- gaseous tris(tert-butoxo)bismuth (Bi(OtBu)3), Bi atom (bonded to 3 O), molecule in vacuo: HSE06 ΔSCF on r2SCAN+rVV10 geometries (remark: its lab check passed, but lacked some of these elements; its calibration, in a metal, may not carry over) Bi 4f7/2 photoelectron peak position on a vacuum-referenced binding-energy scale calibrated with one experimental line 164.72 eV
- gaseous bismuth trichloride (BiCl3), Bi atom (bonded to 3 Cl), molecule in vacuo: HSE06 ΔSCF on r2SCAN+rVV10 geometries (remark: its lab check passed, but lacked some of these elements; its calibration, in a metal, may not carry over) Bi 4f7/2 photoelectron peak position on a vacuum-referenced binding-energy scale calibrated with one experimental line 166.80 eV